Crystal & Symmetry & Case & Method & Remark & Result \\
\hline
HfTiGe & P4/nmm & neutral Ge-on-Ti antisite, 24-atom cell & HISS & - & DOS within ~0.4 eV of E$_F$ 0.422 states/eV per atom \\
Ga$_2$CoHf$_6$ & P$\bar{6}$2m & Hf-site Mo (13-fold site), 8.33% Mo substitution & HSE06 & - & DOS within ~0.4 eV of E$_F$ 0.621 states/eV per atom \\
AgPd$_2$Ca$_3$ & P4/mmm & - & r²SCAN & - & DOS within ~0.4 eV of E$_F$ 0.379 states/eV per atom \\
NiCuCo$_{10}$ & Cm & - & PBEsol & doubtful: it relaxed to a cell whose proportions differ from the given one's by over 8% & DOS within ~0.4 eV of E$_F$ 0.990 states/eV per atom; spin polarisation of the electronic states near the Fermi level -51.03 %; highest spin magnetic moment among all atomic sites 1.590 μB; Co$_5$Ni–Co$_5$Cu mixing energy (Amm2 endmembers as reference) 4.912 meV atom⁻¹ \\